Simulation summary

crystal; space group; system; theory; remark; result
In₂PSb; P3m1; neutral Sb-site vacancy (site 1 of 3), 36-atom supercell, referenced to the pure elements; PBEsol; -; ΔEf 1.75 eV
(100) AlAg₂BO₄ surface; I4̄; 7.2 Å thick; PBEsol; -; surface energy σ 1.43 J/m²
TaLiF₆; R3̄; -; HSE06; -; "calculated width of the largest electronic gap close to EF 8.485 eV; calculated energy gap between occupied and unoccupied states 8.485 eV"
PdSeS; P3m1; S-site P, 1 out of 9; r2SCAN+D3(BJ); -; ΔE_sub 0.36 eV
Co₂Ir; P3̄m1; -; LDA; not the ground state; "electronic density of states near the Fermi level (within about 0.4 eV) 1.284 states/eV per atom; spin polarization around the Fermi energy -14.80 %; largest single-site spin moment (m_max) 1.613 μB"
(110) W₅V₃ surface; P4/mmm; 10.9 Å thick; r2SCAN+SOC; -; vacuum work function 4.90 eV
AgAu₂Sr₅; Fmmm; Au-site Ni, 1 out of 8; MACE-MPA-0 (machine-learned potential); -; ΔE_sub 1.73 eV
Al₅Ti; Cmmm; -; PBEsol; -; ΔHf -0.21 eV/atom
Nb₂NaKS₆; Cm; -; r2SCAN; -; volume 23.2 Å³ per atom
(100) Ga₂AsSb surface; P2₁; 7.6 Å thick; PBEsol; -; surface energy σ 0.49 J/m²
(110) Ga₂Zn₄Y surface; Cmmm; 11.6 Å thick; LDA; -; electronic density of states near the Fermi level (within about 0.2 eV) 0.354 states/eV per atom
PdTi₁₀Sb₅; C2; neutral Sb-site vacancy (next to 10 Ti), cell size N_atoms = 32; HSE06; -; electronic density of states near the Fermi level (within about 0.4 eV) 0.630 states/eV per atom